Computed values

S substituting for Si at the Σ3 (112)[1-10] symmetric tilt grain boundary in fluorite CoSi2, 0.96 solute atoms per nm² by RPBE (remark: not checked against measurements) => minimum E$_{seg}$ with respect to an equivalent bulk CoSi$_2$ site (negative if bound) -0.26 eV